Computed values

Within r²SCAN, CsLiMoO4 [F-43m] is found to have a density of 3.34 g/cm³, an energy above competing phases of 7 meV/atom and a cohesive energy of 5.07 eV/atom.
Within r²SCAN, SrMg<sub>3</sub>P [Pm-3m] is found to have a density of 2.31 g/cm³, an energy above competing phases of 553 meV/atom, a cohesive energy of 2.13 eV/atom and a states at Fermi level of 0.55 per eV per atom.
Within r²SCAN, spinel MgIn2O4 [Fd-3m] is found to have a density of 5.90 g/cm³, an energy above competing phases of 39 meV/atom and a cohesive energy of 4.69 eV/atom.
Within r2SCAN+rVV10, CrCl2 [Pnnm] is found to have a density of 3.07 g/cm³, an energy above competing phases of -32 meV/atom and a cohesive energy of 3.57 eV/atom. When it is measured, the density is 2.88 g/cm³ (298 K) and the cohesive energy is 3.58 eV per atom (heats of formation).
Within r²SCAN, Li2Mg2In [P4/mbm] is found to have a density of 2.95 g/cm³, a cohesive energy of 1.89 eV/atom and a states at Fermi level of 0.254 per eV per atom.
Within r2SCAN+rVV10, BiTeI [F-43m] is found to have a density of 6.44 g/cm³, an energy above competing phases of 19 meV/atom and a cohesive energy of 2.56 eV/atom. Experiment gives BiTeI (P3m1) a density of 6.91 g/cm³ (experimental density).
thallium tantalum selenide [I-43m] was studied in r2SCAN+rVV10, where its density equals 7.55 g/cm³, its energy above competing phases equals -40 meV/atom and its cohesive energy equals 3.95 eV/atom.
AgAl [P4/nmm] was studied in r²SCAN, where its density equals 6.78 g/cm³, its cohesive energy equals 3.23 eV/atom and its states at Fermi level equals 0.349 per eV per atom.
Th<sub>2</sub>OsSi<sub>3</sub> [Imm2] was studied in r2SCAN+rVV10, where its density equals 9.95 g/cm³, its energy above competing phases equals 59 meV/atom, its cohesive energy equals 6.70 eV/atom and its states at Fermi level equals 0.47 per eV per atom.
LiGe2O3(OH)3 [Cm] was studied in r²SCAN, where its density equals 4.17 g/cm³, its energy above competing phases equals -3 meV/atom and its cohesive energy equals 4.39 eV/atom.
Pd<sub>2</sub>TeCl<sub>2</sub> [C2/c] was studied in r2SCAN+rVV10, where its density equals 5.82 g/cm³, its energy above competing phases equals 21 meV/atom and its cohesive energy equals 3.38 eV/atom.
Within r2SCAN+rVV10, Li4Mg2CS2 [P-3m1] is found to have a density of 1.96 g/cm³, an energy above competing phases of 109 meV/atom and a cohesive energy of 3.56 eV/atom.